Calculated properties

According to r²SCAN+rVV10, the band of the antisymmetric C-H stretch of CH3 bonded to N (the higher in wavenumber of 2 such; 6 modes per cell) at the reacting site after the step Zr-O-H* + Hf(NMe2)4 → Zr-O-Hf(NMe2)3* + HNMe2 (earlier: ZrCl4 binds at O-H and loses Cl as HCl, then H2O replaces the grafted group's Cl with OH, releasing HCl (three times)) on α-cristobalite SiO2(101) surface with 4.9 single silanol groups per nm² (cell area 1.6 nm²) (remark: not checked against measurements; the product may have lower forms) has a per-cell infrared absorption intensity for light polarized normal to the surface of 26 km/mol.
At the r²SCAN+rVV10 level, the band of the symmetric Si-H stretch of SiH2 bonded to Cl and Si (one mode per cell) at the reacting site after the step SiH2Cl2(g) → SiH2Cl* + Cl* (at two bonded surface atoms (bare Si and bare Si)) on otherwise H-passivated (110) surface of Si (cell area 1.3 nm²) (remark: not checked against measurements; the product may have lower forms) shows a per-cell infrared absorption intensity for light polarized normal to the surface of 1.6 km/mol.